DFT results

The (311) surface of HoErReB$_6$ (space group Pbam, orthorhombic) was studied in r2SCAN+rVV10, where its workfunction equals 3.9 eV. Cd3Zn4Al4Se12 (space group P1) was studied in HSE06, where its computed band gap equals 2.8 eV. AlTaCl8 (space group C2/m) was studied in HSE06, where its computed smallest direct gap equals 3.96 eV and its bandgap calculated with spin–orbit coupling (SOC) equals 3.85 eV. The (11$\bar{2}$0) surface of Rh$_5$CuIn$_6$ (space group P$\bar{3}$m1, trigonal) was studied in r2SCAN (remark: on (11−20), next to Rh), where its r²SCAN barrier height ΔE‡ for dissociating adsorbed H$_2$ equals 0.02 eV, its H$_2$ dissociation TS energy (r2SCAN) equals -0.45 eV and its r2SCAN energy of H$_2$ fragments coadsorbed on neighboring sites equals -0.51 eV. Within HSE06, Pb$_2$ZrTiO$_6$ (space group P4mm, tetragonal) is found to have a computed smallest direct gap of 3.97 eV, a volumetric mass density of 7.81 g cm⁻³ and an energy relative to the most stable decomposition products of 29 meV atom⁻¹. Ti$_3$O$_3$N$_2$ (space group Cmcm, orthorhombic) was studied in HSE06, where its E$_f$ equals -2.5 eV atom⁻¹. The (113) surface of TiRh$_2$Cu (space group P4$_2$/mmc, tetragonal) was studied in r2SCAN, where its workfunction equals 4.6 eV. The (11$\bar{2}$0) surface of YSc$_3$C$_3$ (space group R3c, rhombohedral) was studied in r2SCAN (remark: may be polar), where its surface energy equals 1.8 J m-2.